amorphous oxide of Ga and Zn in the atomic ratio 1:5, Zn atom (bonded to 4 O; 3.73 Å from the defect) at an O vacancy (charge 0; the missing O was bonded to 4 Zn; nearest metals Zn at 1.5 Å, Zn at 1.6 Å, Zn at 2.3 Å, Zn at 2.4 Å and Zn at 3.6 Å); r2SCAN (remark: not checked against measurements; a learned potential made the glass; with the core hole its sign may differ); Zn 1s binding energy shift in the initial-state approximation, relative to the Zn mean in the pristine film -0.10 eV; defect-induced initial-state shift in the Zn 1s binding energy of the same atom -0.06 eV
am-SiO2 with a surface OH concentration of 4.1 per nm², F atom (bonded to Ti; accepting an H bond from O; one of 4 alike) of intact adsorbed TiF4, coverage 0.69 per nm²; r²SCAN+rVV10 (remark: one small patch, and a learned potential made the glass; the surface is metastable, as it has a lower form); length of the F–Ti bond 1.87 Å; H-to-acceptor distance in the hydrogen bond received from oxygen 1.89 Å; vertical position with respect to the top non-H surface atom prior to adsorption 0.2 Å
hexagonal ZrCo3B2 in P6/mmm, no. 191, r2SCAN structure; PBEsol + Boltzmann transport with a constant relaxation time (remark: the same calculation in r2SCAN missed its lab check on Hall coefficients for a constant mean free path; the lattice has imaginary phonons at 295 K in one or more functionals; the mean Hall coefficient's sign depends on the scattering that is assumed; so anisotropic that a polycrystal's value can lie far from the mean); initial slope dρ_H/dB of the ordinary Hall resistivity for B ∥ a at 295 K (negative if electron-like) 1.11 ×10⁻¹⁰ m³/C; initial slope dρ_H/dB of the ordinary Hall resistivity at 295 K for B ∥ c (negative if electron-like) -4.42 ×10⁻¹⁰ m³/C; direction-averaged ordinary low-field Hall coefficient RH at 295 K (negative for electrons) -0.733 ×10⁻¹⁰ m³/C
silicon, defect pair of substitutional zinc and substitutional boron (Zn_Si–B_Si), net spin 1 μB at charge 0 and 0 μB at charge -1; HISS (remark: the spin is unsure; such barriers missed their lab check, and real ones can be far lower); activation barrier for capture of an electron at charge 0, Marcus model 1.22 eV; Marcus activation energy for hole capture by the defect in charge state -1 0.05 eV
clean TiN(100), reaction [C4H10O3P]* + Ru(chd)(CO)3 → [C4H10O3P]Ru(chd)(CO)2* + CO (Ru(chd)(CO)3 = tricarbonyl(1,3-cyclohexadiene)ruthenium) at a full inhibitor layer of butylphosphonic acid (bound by BuPO3H2 → PC4H10O3* + ½ H2; 5.6 per nm²), 1.78 nm² cell; rev-vdW-DF2//r²SCAN+rVV10 (remark: not checked against measurements; from a constrained structure, not a true saddle; its electronic state is in doubt); activation energy from the adsorbed state 8.42 eV
cubic rhodium in Fm-3m, no. 225, free-standing (100) slab, 0.95 nm thick,, 5 atomic layers; PBEsol on rescaled r²SCAN geometries (remark: not checked against measurements); formation energy per atom relative to the parent bulk crystal at 0 K 0.502 eV per atom; (E − E_bulk)/A at 0 K (A the nominal surface area) 2.81 J/m^2
Si at the Σ11 STGB (boundary plane (113), tilt axis [1-10]) in fcc Ir, substituting for Ir, 8.16 solute atoms per nm²; r2SCAN (remark: the solute changed the boundary's structure); nearest-neighbor Si-Ir distance (shortest) 2.46 Å; smallest distance between two Si atoms 2.72 Å; Bader charge of the Si solute 1.31 e; increase in normal expansion over the pure, solute-free grain boundary -0.22 Å
P-4m2 phase of Si3Ge with carbon substituted for 2.08% of its germanium atoms (2.5×10²⁰ dopants per cm³), ordered alloy, periodic array of neutral dopants, at the undoped r2SCAN lattice, no spin-orbit coupling; LAK on r²SCAN geometries (remark: not checked against measurements); host-band free-carrier density normalised to the dopant density 0.00
amorphous Al2O3 with 7.2 OH per nm², reaction O-H* + MoOCl4 → O-MoOCl3* + HCl at a full inhibitor layer of aniline (bound by aniline + OH* → C6H6N* + H2O; 4.5 per nm²), 1.11 nm² cell; HSE06-D3(BJ)//r²SCAN+rVV10 (remark: not checked against measurements; from a constrained structure, not a true saddle; its electronic state is in doubt; one patch of a glass that a learned potential made; the adsorbed precursor is ionized, so this holds only at about one per cell; the slab has a lower form); activation energy from the adsorbed state 2.95 eV
bare Ta(110), ordered monolayer of the carboxylic acid C5H10O2 (R-COOH → RCOO* + ½ H2, R = butyl); rev-vdW-DF2 (remark: this kind of calculation missed its lab check; at one density or more, a carboxylate has bent over, and binds through its carbon too); most favourable monolayer density in terms of energy per molecule (of 3.72, 4.35 and 5.21) 4.35 molecules/nm²
the reaction CHCHCH* → C2H2* + CH* on Al/Ni-terminated NiAl(110); r²SCAN+rVV10//rev-vdW-DF2 (remark: not checked against measurements); energy change of the surface reaction, each species adsorbed on its own 0.00 eV
amorphous oxide with a metal composition of In:Ga:Zn = 3:1:1, H on metal at an O vacancy holding two H (charge +2); HSE06 on r²SCAN geometries (remark: such values missed their lab check, which had only other elements; a learned potential made the glass); arithmetic mean of the ²H C_Q magnitudes at 4 sites 0.056 MHz; lower end of the range of ²H C_Q magnitudes at 4 sites 0.039 MHz; highest absolute value of C_Q(²H) across 4 sites 0.063 MHz; site-to-site variation in the absolute ²H quadrupole coupling constant C_Q (1σ, 4 sites) 0.011 MHz
amorphous In-Ga-Zn oxide (In:Ga:Zn = 1:3:2), Zn atom (neighbours O at 2.02, 2.07, 2.12, 2.12 and 2.15 Å; nearest metal Zn at 3.02 Å; 4.41 Å from the defect) at interstitial H (charge 0; as H on metal; nearest metals Zn at 1.6 Å, Ga at 2.5 Å, Zn at 2.8 Å, Ga at 3.0 Å and In at 3.2 Å); HSE06 on r²SCAN geometries (remark: a learned potential made the glass; the structure isn't a minimum in HSE06; the isotropic part lacks core polarization; this form is never the stable one in HSE06); a_iso(⁶⁷Zn) -3.9 MHz; ⁶⁷Zn hyperfine coupling Axx (smallest-magnitude principal value) -3.4 MHz; ⁶⁷Zn HFC tensor principal value of intermediate magnitude -3.9 MHz; principal ⁶⁷Zn HFCC (largest in magnitude) -4.3 MHz
Si–N bond cleavage by F⁻ in the silicon nitride cluster model Si(NH2)2(OH)-N(SiH3)2 in aqueous solution, 3 further explicit waters, etchant at 1 mol/L, associative path; ωB97M-V/SMD//B3LYP-D4 (remark: this method missed its lab check); ΔE_elec of the reactant complex vs. separated reactants -52.7 kJ/mol; electronic energy of the first saddle point (Si–F bond formation) measured from the separated reactants -26.7 kJ/mol; relative electronic energy of the adduct intermediate (separated reactants set to zero) -53.8 kJ/mol; electronic energy change from the isolated reactants to transition state 2 (Si-N bond dissociation) 10.4 kJ/mol; electronic energy of the post-reaction complex with respect to the separated reactants -56.0 kJ/mol
SiH2F2(ads) → SiH2F(ads) + F(ads) on Si-terminated TaSi2(10-12); RPBE//rev-vdW-DF2; forward activation barrier from the adsorbed reactant 0.58 eV; TS energy vs. gas-phase reactant 0.46 eV
gas-phase ligand-exchange reaction PtCl2(CO)2 + SiH2Cl2 → PtHCl(CO)2 + SiHCl3; transition-state theory with Eckart tunneling on PW6B95-D3(BJ)//ωB97X-D3(BJ) (remark: not checked against measurements); log10 k at 100 °C (high-pressure limit, k in cm³ molecule⁻¹ s⁻¹) -29.5; log10 k at 200 °C (high-pressure limit, k in cm³ molecule⁻¹ s⁻¹) -26.5; log10 k at 300 °C (high-pressure limit, k in cm³ molecule⁻¹ s⁻¹) -24.5; log10 k at 400 °C (high-pressure limit, k in cm³ molecule⁻¹ s⁻¹) -23.1
4H-silicon carbide, silicon-vacancy-assisted migration of silicon-site selenium, path: the lowest for long-range travel within one plane, charge -2; HSE06 (remark: not checked against measurements); migration barrier 5.26 eV
amorphous oxide with a metal composition of In:Ga:Zn = 10:1:1, In atom (with a share of the trapped electrons; neighbours O at 2.09, 2.10 and 2.17 Å; nearest metal In at 3.01 Å; 1.44 Å from the defect) at an O vacancy (charge 0; the missing O was bonded to 3 In; nearest metals In at 1.4 Å, In at 2.1 Å, In at 2.2 Å, In at 3.2 Å and In at 3.6 Å); r2SCAN (remark: such values missed their lab check, which had only other elements; a learned potential made the glass); ¹¹⁵In NMR quadrupolar coupling parameter C_Q -212 MHz; quadrupolar asymmetry parameter ηQ 0.20
polar Pca2₁ phase of Hf0.5Zr0.5O2 with 3.12 cat.% Be and compensating vacancies on 1.56% of O sites, (001) film at +2% biaxial strain, one quasi-random Zr16Hf15BeO63 cell, single domain, axis 1 the long one and 3 along the polarization as counted from fluorite; LDA (remark: not checked against measurements); elastic stiffness constant C44 82 GPa; elastic stiffness constant C55 73 GPa; elastic stiffness constant C66 103 GPa
the gas-phase reaction CH3C(O)OH + Si(NH2)(OSiH3)3 → NH3 + Si(OSiH3)3(OC(O)(CH3)), second reactant: a molecular model of an amino group on oxide; surface modeled: silicon oxynitride; ωB97M-V//ωB97X-D3(BJ) (remark: not checked against measurements); ΔH‡(298 K) relative to separated reactants on the singlet surface -16.2 kJ/mol
amorphous oxide with a metal composition of In:Ga:Zn = 3:2:1, Ga atom (bonded to 5 O at 1.81 to 2.01 Å), defect-free, quenched sample 1; r²SCAN with semicore states (remark: such values missed their lab check; a learned potential made the glass; the sign means little, as η is near 1); gallium-71 quadrupolar coupling C_Q 24.8 MHz
reaction GaO2(g) + e⁻ → GaO⁻(g) + O(g); CCSD(T)//ωB97X-D3(BJ) (remark: not checked against measurements); thermochemical onset at 0 K 0.43 eV
Ni6 cluster on Al(111); r²SCAN+rVV10 (remark: this method missed its lab check; reactions weren't searched for, so a lower one may exist); energy of the surface-bond-breaking configuration relative to the lowest-energy intact configuration -4.37 eV
alpha-quartz germanium dioxide, hydrogen interstitial (H_i), charge 0, spin 1/2, about C1 symmetry, nucleus: O with 2 Ge at 1.74 to 1.82 Å, 1.82 Å from the atom with the most spin; PBEsol on HSE06 geometries (remark: this charge is never the stable one); isotropic ¹⁷O HFCC -63.6 MHz; ¹⁷O anisotropic HFCC A_aniso (A∥ = A_iso + 2A_aniso) -24.6 MHz; local spin population from Voronoi analysis 0.152 electrons